First-principles data

According to r²SCAN+rVV10, HfNbTe₄ (#164) (remark: the magnetic order is undecided) has a total magnetic moment per atom of 0.09 μ_B/atom.

According to r²SCAN+rVV10, Ba₃SbAs (#14) has a total magnetic moment per atom of 0.00 μ_B/atom.

At the r²SCAN level, Dy2ScNbO7 (Imma) (remark: 4f moments left out) shows a total magnetic moment per atom of 0.00 μ_B/atom.

According to r²SCAN0, Sr₇CdSn₈F₄₈ (#225) has a total magnetic moment per atom of 0.00 μ_B/atom.

According to r²SCAN+rVV10, SmBiS₃ (#62) (remark: 4f moments left out) has a total magnetic moment per atom of 0.00 μ_B/atom.

At the r²SCAN level, IrZn (#221) shows a total magnetic moment per atom of 0.00 μ_B/atom.

At the GGA-PBEsol level, clinohedrite (CaZnSiO₄·H₂O) shows a total magnetic moment per atom of 0.00 μ_B/atom.

At the HSE level, ordered Cd₀.₂₅Zn₀.₇₅Ni₉O₁₀ (#2) (remark: the magnetic order is undecided) shows a total magnetic moment per atom of 0.10 μ_B/atom.

According to GGA-PBEsol, Nb₃₆Ga₁₇C₁₈As (#187) has a total magnetic moment per atom of 0.00 μ_B/atom.

According to r²SCAN, Sc₂SbTe (#166) has a total magnetic moment per atom of 0.00 μ_B/atom.

At the r²SCAN+U level, Bi16Ni7VO48 (C2/m) (remark: the magnetic order is undecided) shows a total magnetic moment per atom of 0.04 μ_B/atom.

At the HSEsol level, Cs₁₆Ag₇Nd₈SnBr₄₈ (#225) (remark: 4f moments left out; the magnetic order is undecided) shows a total magnetic moment per atom of 0.01 μ_B/atom.